Calculated properties

According to PBEsol ΔSCF on r2SCAN+rVV10 geometries, a surface Co atom (bonded to 9 Co, and to Ga of the adsorbate; level with the adsorbate-free surface's top heavy atom; one of 3 alike) beside reacted GaCl3 (split into ClGa (on Co) and 2 × Cl (on Co)) on bare Co(0001) slab (adsorption density 1.19 nm⁻²) (remark: its lab check passed, but had no case like this; its calibration, in a metal, may not carry over; other products may be lower; about the mean of a spin-split line) has an E_B(Co 2p3/2) (E_F = 0, calibrated to one experimental line) of 778.18 eV.